First-principles data

Calculations on Tc on Mg's site in MgO (Fm-3m) (charge +2, spin 3/2, about Oh symmetry, nucleus: Tc with 6 O at 2.02 Å, part of the defect and with the most spin) with HSE06 (remark: not checked against measurements) yield a ⁹⁹Tc quadrupole coupling χ = eQV_zz/h of 0.00 MHz.